First-principles data

gaseous MgCp(iPr)⁺, doublet, cation of: (cyclopentadienyl)(isopropyl)magnesium
functional: ωB97X-D3(BJ)
shortest center-to-ligand Mg-C distance: 2.237 Å
largest Mg–C separation between centre and ligand: 2.264 Å
C–Mg–Ct angle (Ct = cyclopentadienyl centroid): 175 degrees